Simulation summary

silicon-doped tetragonal-phase Hf0.5Zr0.5O2 (P42/nmc), doping level 9.38% of cation sites (stress-free, one quasi-random Zr15Hf14Si3O64 cell) was studied in r2SCAN+rVV10 (remark: not checked against measurements; the tetragonal cell is distorted, and is tetragonal only on average; the cell is held, and may deform if free), where its mean optical permittivity equals 4.75.